Computed values

Mn2Fe2N (#65) | PW91 | density of states within about 0.2 eV of the Fermi level: 1.085 states/eV per atom | spin polarisation near the Fermi level: 2.65 % | largest spin moment on one atom: 2.205 μB
CaZnZr2O6 (#123) | DFT-PBE (remark: doubtful) | density of states within about 0.2 eV of the Fermi level: 0.117 states/eV per atom
Ni6SiS2 (#107), with the lattice vectors of Ni6SiSe2 | DFT-PBE | density of states within about 0.2 eV of the Fermi level: 0.622 states/eV per atom
AuCu3-type LaPb3, +1% (001) biaxial strain | DFT-PBEsol | density of states within about 0.2 eV of the Fermi level: 0.661 states/eV per atom | energy relative to the unstrained cell: 1.096 meV/atom | mean in-plane stress, positive in tension: 0.593 GPa
W5Mo3 (P2), at 12 GPa | AM05 | density of states within about 0.2 eV of the Fermi level: 0.488 states/eV per atom
VSnS4, two-dimensional crystal | LDA (VWN) | density of states within about 0.2 eV of the Fermi level: 0.483 states/eV per atom | spin polarisation near the Fermi level: 23.59 % | largest spin moment on one atom: 0.497 μB
FeTaTe4 (#10) | DFT (LDA) | density of states within about 0.2 eV of the Fermi level: 0.583 states/eV per atom | spin polarisation near the Fermi level: -33.77 % | largest spin moment on one atom: 0.838 μB
MoSb (#194), with the lattice vectors of CrSb | DFT-r2SCAN | density of states within about 0.2 eV of the Fermi level: 0.651 states/eV per atom | mean Fermi velocity: 4.183 10⁵ m/s | spin polarisation near the Fermi level: 13.32 % | largest spin moment on one atom: 1.708 μB
MgGeP2 (#166) | r2SCAN+D3(BJ) | density of states within about 0.2 eV of the Fermi level: 0.428 states/eV per atom | mean Fermi velocity: 5.778 10⁵ m/s
SnSi7 (P3m1), on the lattice of GeSi7 | r2SCAN+rVV10 | density of states within about 0.2 eV of the Fermi level: 0.082 states/eV per atom
GeSe2, two-dimensional crystal, with the lattice vectors of TiSe2 | DFT (LDA) (remark: doubtful) | density of states within about 0.2 eV of the Fermi level: 0.357 states/eV per atom
Ir2PtNiSi4 (#6), -2% (001) biaxial strain | DFT-PBEsol | density of states within about 0.2 eV of the Fermi level: 0.200 states/eV per atom | energy relative to the unstrained cell: 13.42 meV/atom | mean in-plane stress, positive in tension: -7.857 GPa
Nb3Mo2CN4 (#38), -1.5% (001) biaxial strain | WC | density of states within about 0.2 eV of the Fermi level: 0.207 states/eV per atom | energy relative to the unstrained cell: 12.22 meV/atom | mean in-plane stress, positive in tension: -12.69 GPa
ordered Hf0.5Ti0.5N (#160) | DFT-r2SCAN | density of states within about 0.2 eV of the Fermi level: 0.353 states/eV per atom | mean Fermi velocity: 5.037 10⁵ m/s
Sn2CGe (Pmm2) | rev-vdW-DF2 (remark: doubtful: it relaxed to a cell whose proportions differ from the given one's by over 8%) | density of states within about 0.2 eV of the Fermi level: 0.322 states/eV per atom | mean Fermi velocity: 7.035 10⁵ m/s
Ru2N (#166) | DFT-r2SCAN | density of states within about 0.2 eV of the Fermi level: 1.048 states/eV per atom | mean Fermi velocity: 4.361 10⁵ m/s
BaSi2 (I41/amd) | revPBE | density of states within about 0.2 eV of the Fermi level: 0.328 states/eV per atom
Cr3Si-type V3Pt, +3% (110) biaxial strain | DFT-r2SCAN | density of states within about 0.2 eV of the Fermi level: 1.282 states/eV per atom
hexagonal close-packed Ta | DFT-PBE | density of states within about 0.2 eV of the Fermi level: 1.301 states/eV per atom | mean Fermi velocity: 4.621 10⁵ m/s | energy relative to the bcc structure: 275.5 meV/atom
Co3NiSiGe (#156) | DFT-PBE | density of states within about 0.2 eV of the Fermi level: 0.805 states/eV per atom | spin polarisation near the Fermi level: -8.49 % | largest spin moment on one atom: 0.370 μB
ThAu2 (#191) | DFT-PBEsol | density of states within about 0.2 eV of the Fermi level: 0.601 states/eV per atom | mean Fermi velocity: 4.949 10⁵ m/s
Pd5InAs (#123) | DFT-PBE | density of states within about 0.2 eV of the Fermi level: 0.180 states/eV per atom
WC-type NbN, +1.5% (0001) biaxial strain | DFT-PBEsol | density of states within about 0.2 eV of the Fermi level: 0.130 states/eV per atom | energy relative to the unstrained cell: 10.97 meV/atom | mean in-plane stress, positive in tension: 10.92 GPa
In2BiF (P4/nmm), -2.4% biaxial strain in the (001) plane | PBE+D3(BJ) | density of states within about 0.2 eV of the Fermi level: 0.256 states/eV per atom | energy relative to the unstrained cell: 7.335 meV/atom | mean in-plane stress, positive in tension: -1.764 GPa
PtIr2Al6 (Pmmm) | DFT-r2SCAN | density of states within about 0.2 eV of the Fermi level: 0.366 states/eV per atom
Lu4PtAuAg2 (R-3m) | vdW-DF-cx | density of states within about 0.2 eV of the Fermi level: 0.533 states/eV per atom
Co2Rh (P-3m1) | DFT-PBE | density of states within about 0.2 eV of the Fermi level: 1.253 states/eV per atom | mean Fermi velocity: 3.154 10⁵ m/s | spin polarisation near the Fermi level: -45.85 % | largest spin moment on one atom: 1.810 μB
B2 MgAg, +1.5% (001) biaxial strain | PW91 | density of states within about 0.2 eV of the Fermi level: 0.282 states/eV per atom | mean Fermi velocity: 12.55 10⁵ m/s | energy relative to the unstrained cell: 1.553 meV/atom | mean in-plane stress, positive in tension: 1.075 GPa
IrCo3Si4 (Pm) | DFT (LDA) | density of states within about 0.2 eV of the Fermi level: 0.488 states/eV per atom | spin polarisation near the Fermi level: -12.31 % | largest spin moment on one atom: 0.181 μB
Nb2VRu3Si3 (#38) | DFT-PBE | density of states within about 0.2 eV of the Fermi level: 0.825 states/eV per atom
LaRu3Si2 (#191) | DFT-PBEsol | density of states within about 0.2 eV of the Fermi level: 0.950 states/eV per atom
Ga (Cmce), +2.4% uniaxial strain along [010], other dimensions held | DFT-PBEsol | density of states within about 0.2 eV of the Fermi level: 0.206 states/eV per atom | uniaxial stress, positive in tension: 2.909 GPa